Simulation summary

HSE run on Ba3NiRu2Ir3Sb4As2 [C2, No. 5] finished: calculated VBM–CBM gap = 0.00 eV
N12 run on reidite (zirconium orthosilicate), arsenic atom occupying an oxygen lattice site (As_O), 1-in-16 replacement finished: total spin magnetic moment of the cell = 1 μ_B, largest atomic spin magnetic moment = 0.298 μ_B